DFT results

With DFT-LDA, we obtain for CrIr3 (space group Pm-3m) an average DOS within approximately ±0.2 eV of the Fermi level of 0.740 states/eV per atom, an average vF of 5.590 10⁵ m/s, a spin polarization P close to the Fermi level of 35.14 % and a highest spin moment of any atom of 1.308 μ_B.

Calculations on Ni3Co (space group P63/mmc) with hybrid DFT (HSE06) yield an average DOS within approximately ±0.2 eV of the Fermi level of 0.390 states/eV per atom, a spin polarization P close to the Fermi level of -51.57 % and a highest spin moment of any atom of 2.303 μ_B. Measurements on Ni3Co (Fm-3m) find an ordered moment of 1.9 μB (for Co, neutron diffraction).

With DFT-LDA, we obtain for Ti3S4SeTe (space group P3m1) an average DOS within approximately ±0.2 eV of the Fermi level of 0.338 states/eV per atom.

With DFT (PBEsol), we obtain for Y2AsP (space group P4/mmm) an average DOS within approximately ±0.2 eV of the Fermi level of 0.100 states/eV per atom.

With DFT (PBEsol), we obtain for V4CrS4 (space group I4/m) an average DOS within approximately ±0.2 eV of the Fermi level of 0.654 states/eV per atom.

With DFT (r2SCAN), we obtain for Mn2Fe5Pd (space group P4mm) an average DOS within approximately ±0.2 eV of the Fermi level of 0.691 states/eV per atom, a spin polarization P close to the Fermi level of -51.57 % and a highest spin moment of any atom of 3.561 μ_B.

Calculations on Au3Ge (space group Pmmn) with DFT (PBEsol) yield an average DOS within approximately ±0.2 eV of the Fermi level of 0.266 states/eV per atom.

With mBEEF, we obtain for V2CoNiSi2 (space group P-4m2) ((001)-plane biaxial strain: -0.5%) an average DOS within approximately ±0.2 eV of the Fermi level of 0.539 states/eV per atom and a highest spin moment of any atom of 0.628 μ_B.